We ran r²SCAN on CaAl2Se2S2 [#40] and found that its modulus of rigidity (G) is 24 GPa and its modulus of elasticity is 61 GPa.

When filled Re3B-type V3PN is calculated with the RPA on the bulk modulus (on r2SCAN's orbitals), the random phase approximation (RPA) bulk modulus B is 229 GPa.

When MnPt [#123] is calculated with r²SCAN, the E_f is -0.76 eV/atom.

We ran r2SCAN+U on Fe7(AsO4)6 [#2] and found that its bulk modulus K is 102 GPa.